Al<sub>4</sub>IrNiPt<sub>2</sub> in Pmm2, orthorhombic was studied in r2SCAN (remark: doubtful: it includes the strain energy of another functional's geometry), where its formation energy equals -0.92 eV/atom. Hf<sub>4</sub>N<sub>7</sub>NbZr<sub>2</sub> in C2/m, monoclinic was studied in MACE-MPA-0 (machine-learned potential), where its formation energy equals -1.70 eV/atom. Within PBE, LaNbO<sub>6</sub>Pb<sub>2</sub> in Fm-3m, cubic (remark: doubtful: it includes the strain energy of another functional's geometry) is found to have a formation energy of -2.16 eV/atom. Tb2FeZn8 in P4/mmm was studied in PBE, where its formation energy equals -0.12 eV/atom. As<sub>2</sub>CuMgSr in P3m1, trigonal was studied in MACE-MPA-0 (machine-learned potential), where its formation energy equals -0.66 eV/atom. Within SevenNet-l3i5 (machine-learned potential), O<sub>3</sub>SiZn in R32, rhombohedral is found to have a formation energy of -2.01 eV/atom. When O3SiZn (phase not stated) is measured, the formation enthalpy is -1232 kJ/mol (298 K). Within PBEsol, GeO<sub>6</sub>PbSr<sub>2</sub> in Fm-3m, cubic is found to have a formation energy of -2.01 eV/atom. CN<sub>2</sub>V<sub>6</sub> in P312, trigonal was studied in PBE (remark: doubtful: it includes the strain energy of another functional's geometry), where its formation energy equals -0.84 eV/atom. MoTaTe<sub>4</sub> in P-6m2, hexagonal was studied in LDA (remark: doubtful: it includes the strain energy of another functional's geometry), where its formation energy equals -0.30 eV/atom. NbTaSi2 in P4/mmm was studied in PET-OMat-S (machine-learned potential), where its formation energy equals -0.14 eV/atom. Within PBEsol, Ge<sub>3</sub>SeTe<sub>2</sub> in C2/m, monoclinic is found to have a formation energy of -0.17 eV/atom. ordered Sn<sub>0.5</sub>Ge<sub>0.5</sub> in F-43m, cubic was studied in PBEsol, where its formation energy equals 0.03 eV/atom. Ge<sub>3</sub>Hf<sub>3</sub>Ti<sub>2</sub> in P6<sub>3</sub>/mcm, hexagonal was studied in revTPSS (remark: doubtful: it includes the strain energy of another functional's geometry), where its formation energy equals -0.88 eV/atom. C<sub>2</sub>SiTi in P3m1, trigonal was studied in PBE, where its formation energy equals -0.17 eV/atom. NbO<sub>6</sub>Pb<sub>2</sub>Sc in P4/mmm, tetragonal was studied in SevenNet-l3i5 (machine-learned potential), where its formation energy equals -2.22 eV/atom. AlCu<sub>9</sub>Pt<sub>2</sub> in P4/mmm, tetragonal was studied in PBEsol, where its formation energy equals -0.15 eV/atom.